{"formula": "alpha-Al2O3", "sg": "R-3c", "case": "Ge on Al's site next to Zr on Al's site", "xc": "HSE06", "metastable (2+/+) charge transition level above the VBM [eV]": 5.25, "metastable (2+/+) charge transition level below the CBM [eV]": 2.86, "metastable (+/0) charge transition level above the VBM [eV]": 4.10, "metastable (+/0) charge transition level below the CBM [eV]": 4.01}
{"formula": "monoclinic HfO2", "case": "Sn-Cu pair (Sn_{Hf}–Cu_{i})", "xc": "r2SCAN", "metastable (+/0) charge transition level above the VBM [eV]": 3.50, "metastable (0/-) charge transition level above the VBM [eV]": 3.29, "metastable (-/2-) charge transition level above the VBM [eV]": 4.57}